First-principles data

[r2SCAN+rVV10] wurtzite BeO with Zn on 25% of the cation sites, stress-free, one quasi-random Be36Zn12O48 cell (remark: not checked against measurements): static permittivity perpendicular to c (at fixed strain) = 7.72, static permittivity along c (at fixed strain) = 8.58, optical permittivity perpendicular to c = 3.24, optical permittivity along c = 3.31
[PBEsol] calcium- and tin-codoped wurtzite GaN, with 4.17% and 4.17% of cation sites occupied, respectively, 0 GPa, Ga44Ca2Sn2N48 quasirandom supercell, single configuration (remark: not checked against measurements): static permittivity perpendicular to c (at fixed strain) = 10.49, static permittivity along c (at fixed strain) = 11.69
[PBEsol] wurtzite-structure ZnS with 4.17% of its cation sites occupied by Ca, 0 GPa, Zn46Ca2S48 quasirandom supercell, single configuration (remark: not checked against measurements): static permittivity perpendicular to c (at fixed strain) = 8.70, static permittivity along c (at fixed strain) = 9.28, optical permittivity perpendicular to c = 5.92, optical permittivity along c = 6.04
[HSE06] beryllium- and titanium-codoped wurtzite AlN, with 4.17% and 4.17% of cation sites occupied, respectively, 0 GPa, Al44Be2Ti2N48 quasirandom supercell, single configuration: static permittivity perpendicular to c (at fixed strain) = 8.22, static permittivity along c (at fixed strain) = 9.96